Calculated properties

TaP (tantalum phosphide) in I4_1md, free-standing (001) slab, 0.57 nm thick,, 4 atomic planes, different top and bottom terminations (top: Ta), ordered array of 9 N adatoms per nm² on the upper surface, at 300 K, current flow in the better-conducting in-plane ⟨100⟩ direction / r²SCAN (remark: not checked against measurements; for the clean film: magnetic here, unlike the bulk, perhaps spuriously; for the clean film: functionals differ widely on its moments) / ballistic conductance relative to the clean film along the same crystal direction: 2.24